{"compound": "Ba2GeAs2", "space_group": "P2_1/c", "method": "r²SCAN+rVV10 and r²SCAN", "wavenumber ν̃ of the most intense IR line [1/cm]": 272, "IR intensity of the most intense mode [km/mol]": 208, "combined IR intensity of all vibrational modes [km/mol]": 1050, "highest LO frequency of the IR-active modes [1/cm]": 284}
{"compound": "Sr2GeSe4", "space_group": "P2_1", "method": "r²SCAN+rVV10 and r²SCAN", "wavenumber ν̃ of the most intense IR line [1/cm]": 280, "IR intensity of the most intense mode [km/mol]": 206, "combined IR intensity of all vibrational modes [km/mol]": 1248, "highest LO frequency of the IR-active modes [1/cm]": 308}
{"compound": "AlSiP3", "space_group": "Pnma", "method": "r2SCAN", "wavenumber ν̃ of the most intense IR line [1/cm]": 483, "IR intensity of the most intense mode [km/mol]": 464, "combined IR intensity of all vibrational modes [km/mol]": 2765, "highest LO frequency of the IR-active modes [1/cm]": 508}
{"compound": "Ba2Si3O8", "space_group": "P2_1", "method": "r2SCAN", "wavenumber ν̃ of the most intense IR line [1/cm]": 1101, "IR intensity of the most intense mode [km/mol]": 936, "combined IR intensity of all vibrational modes [km/mol]": 8595, "highest LO frequency of the IR-active modes [1/cm]": 1163}
{"compound": "RbTmO2", "space_group": "R-3m", "method": "r2SCAN", "wavenumber ν̃ of the most intense IR line [1/cm]": 243, "IR intensity of the most intense mode [km/mol]": 1833, "combined IR intensity of all vibrational modes [km/mol]": 2444, "highest LO frequency of the IR-active modes [1/cm]": 509}
{"compound": "La3PSe6", "space_group": "Cmc2_1", "method": "r²SCAN+rVV10 and r²SCAN", "wavenumber ν̃ of the most intense IR line [1/cm]": 154, "IR intensity of the most intense mode [km/mol]": 470, "combined IR intensity of all vibrational modes [km/mol]": 2640, "highest LO frequency of the IR-active modes [1/cm]": 342}
{"compound": "Sr2NF", "space_group": "R-3m", "method": "r2SCAN", "wavenumber ν̃ of the most intense IR line [1/cm]": 282, "IR intensity of the most intense mode [km/mol]": 1502, "combined IR intensity of all vibrational modes [km/mol]": 2651, "highest LO frequency of the IR-active modes [1/cm]": 481}
{"compound": "Mg2GaCr3S8", "space_group": "R-3m", "method": "r²SCAN and HSE06", "wavenumber ν̃ of the most intense IR line [1/cm]": 306, "IR intensity of the most intense mode [km/mol]": 1321, "combined IR intensity of all vibrational modes [km/mol]": 5178, "highest LO frequency of the IR-active modes [1/cm]": 417}